## monoclinic HfO2 (P21/c), Zr on Hf's site next to a vacancy of O, on the O site with 3 Hf neighbours at a mean 2.08 Å, net spin 1 μB at charge +1 and 0 μB at charge 0, in a metastable form at charge 0
HISS results
remark: the host also self-traps holes; such values missed their lab check
vertical luminescence energy for valence-band hole capture, initial defect charge 0: 3.65 eV
optical ionization energy (vertical) for hole detrapping from charge +1: 5.78 eV